Computed values

According to PBEsol0, ZnGeN2 (space group R3m) has a calculated smallest valence-to-conduction band gap at the same k-point of 1.110 eV. Experiment gives ZnGeN2 (Pna21) a band gap of 3.3 eV (approximate value).

At the RPBE level, Zr3VN4 (space group Pm-3m) (+1% biaxial strain in the (001) plane, other dimensions held) shows a magnetic moment of 0.00 μB per atom.

At the DFT-r2SCAN level, LiBa2Mn3O6 (space group #69) shows a highest spin magnetic moment among all atomic sites of 3.230 μ_B.

According to MACE-MPA-0 (machine-learned potential), TiBiFe2O6 (space group #146) (-2.4% uniaxial strain along [0001]) has a volume per atom of 12.1 A^3/atom.

At the PET-OMat-S (machine-learned potential) level, ZrNb2MoN4 (space group #8) (+3% biaxial strain in the (100) plane) shows a volume per atom of 11.6 A^3/atom.

At the HSE06@PBE level, Y2TaNbO8 (space group #5) (+2% biaxial strain in the (001) plane) shows a calculated E_gap of 5.69 eV.

At the MACE-MPA-0 (machine-learned potential) level, Ti3Hf2CrN6 (space group P-6) shows a wavenumber of the lowest-lying optical phonon at the Brillouin zone centre (negative if imaginary) of 107.3 cm-1.

According to DFT-PBEsol, BiGa2N3 (space group #8) has an effective mass of electrons of 0.45 m₀.